Computed values

Nb2Cr3Al [R-3m], neutral Nb-on-Cr antisite, 24-atom cell, from the pure elements; DFT-HSE06 (remark: doubtful: it includes the strain energy of another functional's geometry); E_form -0.55 eV
Sb2Te3 [P-3m1], sheet, 1 layer; r²SCAN+D3(BJ); average nearest-neighbor distance ⟨d_NN⟩ 3.025 angstrom; vertical height h between the lowest and highest atoms 7.375 angstrom; length of lattice vector a 4.261 angstrom
Sc3Si5 [P31m]; DFT-HSE06; average DOS within approximately ±0.4 eV of the Fermi level 0.307 states/eV per atom
Mn4MoTi [F-43m], Fe_Mn, substitution level 1/16; DFT-r2SCAN; substitutional energy 0.19 eV
Pd2NiAu [P4/mmm], (110) surface, 3.9 Å film; HSE12; maximum atom-resolved spin moment 1.638 Bohr magnetons
AgCuS2SiTe2Zn [C2]; DFT-r2SCAN; atomic volume 23.5 Å³ per atom
AgF3 [Pnma], (001) surface, 8.4 Å film; DFT-r2SCAN; work function Φ 8.86 eV
Al2In2P3Sb [R3m], Te_Sb, substitution level 1/4; r²SCAN-L (remark: doubtful: it includes the strain energy of another functional's geometry); substitutional energy 0.05 eV
BaLaTi2O6 [P4/mmm], Sr substituting for Ba, 1 in 4; DFT-r2SCAN; substitutional energy -0.08 eV
Ga3Nb5 [I4/mcm]; DFT-PBEsol; average DOS within approximately ±0.4 eV of the Fermi level 0.684 states/eV per atom
Al3Ga4Sr2Zn [P-4m2]; DFT-r2SCAN; length of lattice vector a 4.370 angstrom; cell parameter along the c axis 10.97 angstrom
O4ScY (0 1 0) [Cm], slab thickness = 7.1 Å; DFT-HSE06; calculated smallest valence-to-conduction band gap at the same k-point 4.106 eV
purple plague (AuAl2) [Fm-3m], Sc substituting for Au, 1 in 16; DFT-r2SCAN (remark: doubtful); substitutional energy 2.74 eV
Cl3RbSn (0 1 0) [Amm2], slab thickness = 7.6 Å; rev-vdW-DF2 (remark: doubtful: it includes the strain energy of another functional's geometry); surface energy γ 0.08 J/m²
Sb5Se8 [F-43m], (001) surface, 11.7 Å film; r²SCAN+D4+SOC; work function Φ 4.79 eV
Au6Cu5In, (001)-cut slab, t_film ≈ 13 Å, surface ∥ parent {110}_cubic, outermost Au → Ni; DFT-HSE06; calculated band-gap energy 0.00 eV
CN3Nb2V2 (11-20) [P3m1], slab thickness = 7.2 Å; DFT-PBEsol; surface energy γ 3.00 J/m²
NbRu3 (1 0 0) [I4/mmm], slab thickness = 3.8 Å; r²SCAN+SOC (remark: doubtful: it includes the strain energy of another functional's geometry); surface energy γ 2.81 J/m²
AlAu5Mg4 (1 1 0) [P4/mmm], slab thickness = 9.2 Å; DFT-PBEsol; work function Φ 4.26 eV
Al4Ga4SeSTe10 [P1]; DFT (LDA) (remark: doubtful: it includes the strain energy of another functional's geometry); E_form -0.40 eV/atom
As3MoNb [C2/m], Mo_Nb[0], supercell size: 30 atoms, reference: pure elements; MACE-MPA-0 (machine-learned potential); E_form 0.51 eV
Al4Cu [I4/mmm], H_i[0], supercell of 25 atoms; LDA+U (remark: doubtful: the k-mesh, or the interpolation on it, may be too coarse); average DOS within approximately ±0.4 eV of the Fermi level 0.311 states/eV per atom
LaO4V [I41/a], Cl_O, x_Cl = 6.25%; DFT-PBEsol; total spin moment m_s of the cell 1 Bohr magnetons; maximum atom-resolved spin moment 0.622 Bohr magnetons
BaCaCdSb2 (1 0 0) [Cmc21], slab thickness = 9.4 Å; WC; calculated band-gap energy 0.90 eV